Simulation summary

According to hybrid DFT (HSE06), ordered Sn0.75Ge0.25O2 in #15 has a computed smallest direct gap of 3.23 eV and a computed band gap in the presence of spin-orbit coupling of 3.23 eV.
Measurements on MgSiO3 (enstatite, Pbca) find a band gap of 8.8 eV (300 K, normal-incidence specular reflectance). At the hybrid DFT (HSE06) level, clinoenstatite (MgSiO3) shows a computed smallest direct gap of 6.72 eV.
At the hybrid DFT (HSE06) level, SrCaBN2Cl in P21/m shows a computed smallest direct gap of 3.89 eV.
According to hybrid DFT (HSE06), H2TeO4 in #14 has a computed smallest direct gap of 3.70 eV.